Simulation summary

PBEsol ΔSCF on r2SCAN+rVV10 geometries gives a surface Hf atom (bonded to 6 O, and to O of the adsorbate; 1.9 Å below the adsorbate-free surface's top heavy atom; one of 2 alike) beside the adsorbed product of the step Mo(CO)6 → Mo(CO)5* + CO on hydroxylated monoclinic HfO2(-111), with 2.3 terminal OH and 2.3 bridging OH per nm² (coverage 0.76 per nm²) (remark: its lab check passed, but had no case like this; its calibration, in a metal, may not carry over; the product may have lower forms; less sure for a transition metal in a compound) a core-level Hf 4f7/2 binding energy (from the vacuum level of the adsorbate-free surface, calibrated to one measured line) of 21.14 eV.

r2SCAN ΔSCF on r2SCAN+rVV10 geometries predicts that a Hf atom (in a molecule with no bond to the surface; bonded to 4 N) of intact adsorbed Hf(NEt2)4 on α-cristobalite SiO2(101) with 4.9 single silanols per nm² (coverage 0.61 per nm²) (remark: its lab check passed, but had no case like this; its calibration, in a metal, may not carry over; at best metastable, as a reacted form is lower; less sure for a transition metal in a compound) has a core-level Hf 4f7/2 binding energy (from the vacuum level of the adsorbate-free surface, calibrated to one measured line) of 20.65 eV.